Calculated properties

compound  symmetry  system  method  remark  result
monoclinic PdAgO2  P2/m, #10  (001) slab, 8.4 Å slab  DFT (r2SCAN)  -  average nearest-neighbor distance 2.034 Å; vertical distance between the film's topmost and bottommost nuclei 7.215 Å; min. internuclear distance 1.986 Å
HfNi2Si2  I4/mmm  La substituting for Hf, 1 in 5  MACE-MPA-0 (machine-learned potential)  -  energy of substitution 0.47 eV
tetragonal NiAg2Cu4  I4mm, #107  (100) slab, 4.1 Å slab  DFT (LDA)  doubtful  electronic density of states near the Fermi level (within about 0.2 eV) 0.608 states/eV per atom; spin polarisation of the electronic states near the Fermi level -38.63 %
rhombohedral Nb2CSb  R-3m, #166  -  HSE12s  -  calculated energy band gap 0.00 eV
InGaN2  Amm2  neutral Ga vacancy (site 1 of 2), 32-atom cell  hybrid DFT (HSE06)  -  mean radial displacement of the defect's first coordination shell (positive outward) 0.303 Å; maximum atomic displacement in the host lattice 0.336 Å
tetragonal Pt5Cu4  I4/mmm, #139  (100) slab, 4.0 Å slab  DFT (r2SCAN)  -  electronic density of states near the Fermi level (within about 0.2 eV) 1.440 states/eV per atom
trigonal La3Y2LuO9  P3m1, #156  neutral Lu-on-Y antisite (Lu_Y) (site 1 of 2), 30-atom supercell  DFT (r2SCAN)  -  calculated largest energy gap near the Fermi level 2.211 eV; calculated gap between the highest occupied and lowest unoccupied levels 2.211 eV
hexagonal LaYO3  P-6m2, #187  -  hybrid DFT (HSE06)  -  calculated energy band gap 3.17 eV
RuAgF6  R-3  neutral Ru vacancy, 32-atom cell  DFT (r2SCAN)  -  M_tot per cell 8.001 Bohr magnetons; largest on-site spin moment 2.072 Bohr magnetons
hexagonal Zr6FeSn2  P-62m, #189  neutral Zr self-interstitial (Zr_i), 27-atom supercell  hybrid DFT (HSE06)  -  electronic density of states near the Fermi level (within about 0.4 eV) 0.669 states/eV per atom
trigonal Mn2CoO6  P-31m, #162  atomically thin sheet, 2-layer slab  HSE03  doubtful  electron affinity χ 6.90 eV
cubic Ba2Ir3O9  I23, #197  Ru substitutional on Ir (Ru_Ir), 1-in-6 replacement  DFT (r2SCAN)  doubtful  energy of substitution -0.67 eV
orthorhombic GdZn2Al2  Fmmm, #69  -  DFT-PBEsol  -  mean atomic volume 18.1 Å3/atom
EuZn2SiGe  Cmcm  -  mBEEF  -  electronic density of states near the Fermi level (within about 0.4 eV) 0.408 states/eV per atom; spin polarisation of the electronic states near the Fermi level 50.84 %; largest on-site spin moment 6.703 Bohr magnetons
orthorhombic CsRbSr2Cl6  Cmmm, #65  -  hybrid DFT (HSE06)  doubtful: the cell and its end members may not have kept one structure  mixing energy relative to CsSrCl3 and RbSrCl3 in the P4/mbm structure 1.501 meV/atom
TaWS3Te  -  Br substitutional on Te (Br_Te) in a sheet, 1-in-6 replacement  r2SCAN+D3(BJ)  doubtful  workfunction 5.78 eV